{"compound": "TaAuS2", "space_group": "No. 194", "method": "DFT-r2SCAN", "nearest neighbours (Au–S) [Å]": 2.33, "nearest neighbours (Ta–S) [Å]": 2.46}
{"compound": "La2Rh8As", "space_group": "Amm2", "method": "DFT-r2SCAN", "electrons per atom (filled shells, As 4s)": 1.5, "band centre from the Fermi level (filled shells, As 4s) [eV]": -12.17, "electrons per atom (filled shells, As 4p)": 3.4, "band centre from the Fermi level (filled shells, As 4p) [eV]": -4.53}
{"compound": "ZnPt3Sr2", "space_group": "No. 194", "method": "DFT-r2SCAN", "resistivity times mean free path along worst axis [×10⁻¹⁶ Ω m²]": 20.6}
{"compound": "TiVMoCo", "space_group": "P4mm", "method": "DFT-r2SCAN", "mean Bader basin volume (Ti) [Å³]": 10.0, "mean Bader basin volume (V) [Å³]": 10.8, "mean Bader basin volume (Mo) [Å³]": 18.5, "mean Bader basin volume (Co) [Å³]": 16.3}
{"compound": "Na2CoU2(C2O4)6·4H2O", "space_group": "No. 2", "method": "r2SCAN+U", "elastic constant (C45) [GPa]": -4.9, "elastic constant (C46) [GPa]": -1.4, "elastic constant (C56) [GPa]": 0.1}
{"compound": "MnMgLaSi2", "space_group": "No. 119", "method": "DFT-r2SCAN", "interband ε2 (0.5 eV)": 37, "interband ε2 (0.75 eV)": 29, "interband ε2 (1 eV)": 26, "interband ε2 (1.25 eV)": 19, "interband ε2 (1.5 eV)": 18, "interband ε2 (2 eV)": 18}
{"compound": "CuRb2BrCl3", "space_group": "No. 41", "method": "r2SCAN+rVV10 shifted to the HSE06 gap", "theoretical onset above band gap [eV]": 0.35, "onset of direct absorption at 10 per μm [eV]": 2.85, "direct absorption at 589 nm [per μm]": 0.00, "efficiency of an ideal solar cell 0.5 μm thick by direct absorption [%]": 7.3}
{"compound": "GaAu3Ba4", "space_group": "No. 25", "method": "DFT-r2SCAN", "field gradient Vzz (Ga) [×10²¹ V/m²]": 4.06, "field gradient's asymmetry (Ga)": 0.65, "quadrupole coupling size (Ga) [MHz]": 16.8, "highest NQR line (Ga) [MHz]": 8.96}
{"compound": "CaGe2F6", "space_group": "No. 15", "method": "DFT-r2SCAN", "quadrupole coupling size (Ge) [MHz]": 86.3, "highest NQR line (Ge) [MHz]": 14.4}
{"compound": "V2RbPS10", "space_group": "No. 7", "method": "r2SCAN+rVV10", "field gradient Vzz (Rb) [×10²¹ V/m²]": 3.84, "field gradient's asymmetry (Rb)": 0.44, "quadrupole coupling size (Rb) [MHz]": 12.4, "highest NQR line (Rb) [MHz]": 6.39, "field gradient Vzz (P) [×10²¹ V/m²]": 2.55, "field gradient's asymmetry (P)": 0.98}
{"compound": "Ba14Sn3As12", "space_group": "R3", "method": "r2SCAN+rVV10", "bulk over shear modulus": 1.66, "longitudinal sound speed [km/s]": 3.46, "transverse sound speed [km/s]": 2.00, "mean sound speed [km/s]": 2.22, "Debye temperature [K]": 205, "minimum lattice thermal conductivity [W/(m K)]": 0.40}
{"compound": "TaCu2RbSe4", "space_group": "No. 40", "method": "r2SCAN+rVV10", "electron density of states mass [m_e]": 3.8, "effective density of conduction states at 300 K [per cm³]": 1.9e+20, "distance to the next conduction band [eV]": 0.00, "hole mass [m_e]": 1.3, "hole density of states mass [m_e]": 2.1, "effective density of valence states at 300 K [per cm³]": 7.6e+19}
{"compound": "Al2AuPt2", "space_group": "No. 127", "method": "DFT-r2SCAN", "volume [Å³ per atom]": 15.4}
{"compound": "RuNi4Nb", "space_group": "No. 216", "method": "DFT-r2SCAN", "permittivity at 633 nm (ε1)": -1.8, "permittivity at 633 nm (ε2)": 33}
{"compound": "C10H16Cl5Cu3N4Se2", "space_group": "No. 15", "method": "r2SCAN+rVV10", "electron density of states mass [m_e]": 5.1, "effective density of conduction states at 300 K [per cm³]": 2.9e+20, "distance to the next conduction band [eV]": 0.13, "hole mass [m_e]": 2.7, "hole density of states mass [m_e]": 6.4, "effective density of valence states at 300 K [per cm³]": 4e+20}
{"compound": "Sn2PaNa3Se6", "space_group": "No. 12", "method": "r2SCAN+rVV10", "volume [Å³ per atom]": 26.2}